ZrO2:Ti (Pca2₁, Ti on 18.8% of cation sites) (stress-free, one quasi-random Zr26Ti6O64 cell, single domain, axis 1 the long one and 3 along the polarization as counted from fluorite) was studied in HSE06 hybrid DFT (remark: not checked against measurements; uncertain, as one strain is very soft), where its piezoelectric constant d31 equals -29.4 pm/V, its piezoelectric constant d32 equals -1.4 pm/V, its piezoelectric constant d15 equals -34.4 pm/V and its piezoelectric constant d24 equals 6.3 pm/V.
Within r2SCAN+rVV10, HfO2 (polar orthorhombic Pca2₁) doped with Sr on 9.38% of the cation sublattice and charge-balanced by vacancies on 4.69% of O sites (stress-free, one quasi-random Hf29Sr3O61 cell, single domain, axis 1 the long one and 3 along the polarization as counted from fluorite) (remark: not checked against measurements; the polar phase is strongly distorted; uncertain, as one strain is very soft) is found to have a piezoelectric constant d31 of 4.5 pm/V, a piezoelectric constant d32 of -2.5 pm/V, a piezoelectric constant d15 of 7.6 pm/V and a piezoelectric constant d24 of 12.5 pm/V.